{"compound": "α-quartz SiO2(0001) with 9.7 F per nm²", "system": "etch step (*O)SiF3 + HF(g) + NH3(g) → *OH + NH3(g) + SiF4(g) (HF breaking the last Si-O back bond, with NH3 as the proton's relay; once the site has reacted with 1 HF), 1.44 nm² cell", "method": "r2SCAN+rVV10", "remark": "this method missed its lab check on barriers; a barrierless path may exist", "activation energy relative to an intermediate [eV]": 0.71, "relative TS energy (separated reactants = 0) [eV]": -0.52, "E(TS) − E(adsorbed products) [eV]": 0.90, "overall energy barrier (largest increase from any state to a subsequent one, including desorption) [eV]": 1.33}
{"compound": "melt-quenched amorphous InGaZnO4 (quench rate 3 K/ps)", "system": "Ga atom (neighbours O at 1.85, 1.88, 1.92, 1.94 and 2.23 Å; nearest metal Zn at 2.91 Å; 2.34 Å from the defect) at an O vacancy (charge +2; the missing O was bonded to 2 In and 1 Ga; nearest metals Ga at 2.3 Å, In at 2.5 Å, Zn at 2.6 Å, In at 2.9 Å and Zn at 3.2 Å)", "method": "LAK ΔSCF on r2SCAN geometries", "remark": "not checked against measurements; a learned potential made the glass; includes a lasting rearrangement of the glass; without the cell's charged background, about 0.2 eV higher per unit of positive charge", "ΔEB(Ga 2p) with respect to the pristine-film Ga average [eV]": 0.37}
{"compound": "amorphous In-Ga-Zn-O (In:Ga:Zn = 2:1:2)", "system": "Ga atom (bonded to 4 O and 1 H; to 5 O without the defect; 1.56 Å from the defect) at an O vacancy holding one H (charge -1; as H on metal; the missing O was bonded to 2 In and 1 Ga; nearest metals Ga at 1.6 Å, In at 1.6 Å, In at 2.8 Å, Ga at 3.2 Å and Zn at 3.5 Å)", "method": "LAK on r2SCAN geometries", "remark": "such values missed their lab check; a learned potential made the glass; it may ionize in a larger cell; metals trap two of the electrons, and in HSE06 such forms are almost never as stable as charge +1", "gallium-71 quadrupolar coupling C_Q [MHz]": 15.3}
{"compound": "reaction Ir(MeCp)(chd)* → Ir(chd)* + (MeCp)* on Ir(211) precovered with 7.7 O per nm²", "system": "1.82 nm² cell, chd: 1,3-cyclohexadiene", "method": "harmonic transition-state theory on optB88-vdW//rev-vdW-DF2", "remark": "the same calculation in rev-vdW-DF2 missed its lab check on clean surfaces' barriers; may be too fast, as any rise to the separated fragments isn't counted", "log10 of the unblocked reaction probability per gas-surface encounter at 300 °C (no blocking by the layer)": 0.0}